## Li3CmSb2 (space group P-3m1)
r2SCAN results
volume: 21.9 Å³ per atom

## C4H16N10O6Se (space group P-1)
r²SCAN+rVV10 results
field gradient Vzz (Se): 0.79 ×10²¹ V/m²
field gradient's asymmetry (Se): 0.07

## PbSnGeCl6 (space group P42nm)
r²SCAN+rVV10 results
mean Bader basin volume (Pb): 24.4 Å³
mean Bader basin volume (Sn): 22.4 Å³
mean Bader basin volume (Ge): 16.4 Å³
mean Bader basin volume (Cl): 33.8 Å³

## ScPt2ZnGa2 (space group P-3m1)
r2SCAN results
absorption of a small sphere in water (400 to 700 nm): 20 μm²/μm³
absorption of a small sphere in water (700 to 1350 nm): 5.1 μm²/μm³

## Pd4Cu5Ge (space group P-1)
r2SCAN results
elastic constant (C11): 264 GPa
elastic constant (C12): 117 GPa
elastic constant (C13): 128 GPa
elastic constant (C22): 247 GPa
elastic constant (C23): 131 GPa
elastic constant (C33): 262 GPa

## Ca2PdPt3Al4 (space group P-4m2)
r2SCAN results
electrons per atom (filled shells, Pd 4d): 9.4
band centre from the Fermi level (filled shells, Pd 4d): -3.77 eV
electrons per atom (filled shells, Pt 5d): 9.2
band centre from the Fermi level (filled shells, Pt 5d): -3.96 eV
electrons per atom (filled shells, Al 3p): 2.3
band centre from the Fermi level (filled shells, Al 3p): -3.44 eV

## LaTiIr2Ga (space group I-4m2)
r2SCAN results
interband ε2 (3 eV): 17
interband ε2 (5 eV): 9.5

## C22H24CoN4O8 (space group P-1)
r²SCAN+rVV10 shifted to the HSE06 gap results
onset of direct absorption at 1 per μm: 4.84 eV
computed onset above band gap: 0.88 eV
onset of direct absorption at 10 per μm: 5.65 eV
direct absorption at 589 nm: 0.00 per μm
efficiency of an ideal solar cell 0.5 μm thick by direct absorption: 0.0 %

## SrAcCu2F8 (space group I-4)
r2SCAN results
nearest neighbours (Cu–F): 1.98 Å
nearest neighbours (Sr–F): 2.47 Å
nearest neighbours (Ac–F): 2.48 Å

## K2SnBr4 (space group P21212)
r²SCAN+rVV10 results
formation energy: -1.49 eV per atom

## Cs3Bi3NpSe8 (space group R-3m)
r²SCAN+rVV10 results
field gradient Vzz (Cs): -12.1 ×10²¹ V/m²
field gradient's asymmetry (Cs): 0.50
quadrupole coupling size (Cs): 1.00 MHz
highest NQR line (Cs): 0.209 MHz
field gradient Vzz (Bi): 8.39 ×10²¹ V/m²
field gradient's asymmetry (Bi): 0.43

## Sc3TiAl8 (space group R3m)
r2SCAN results
electrons per atom (filled shells, Sc 3d): 1.9
band centre from the Fermi level (filled shells, Sc 3d): -1.50 eV
electrons per atom (filled shells, Ti 3d): 2.9
band centre from the Fermi level (filled shells, Ti 3d): -1.14 eV
electrons per atom (filled shells, Al 3p): 2.4
band centre from the Fermi level (filled shells, Al 3p): -3.56 eV

## Y2Ni6Ge3 (space group P-62m)
r2SCAN results
volume: 15.1 Å³ per atom

## RaAg2GeSe4 (space group I222)
r²SCAN+rVV10 results
computed band gap: 0.56 eV

## CuAu4Si (space group P4/mmm)
r2SCAN results
volume: 17.7 Å³ per atom

## Ni5RuPt6 (space group Immm)
r2SCAN results
net magnetic moment: 0.66 μB per atom